Computed values

Task: estimate the MACE-MPA-0 (machine-learned potential) result for LaAl3O6 [#156] (remark: without LO-TO splitting).
Answer: top zone-centre optical mode 780 cm-1

Task: estimate the GGA-PBE result for YSc3InN5 [#160] (remark: without LO-TO splitting).
Answer: top zone-centre optical mode 604 cm-1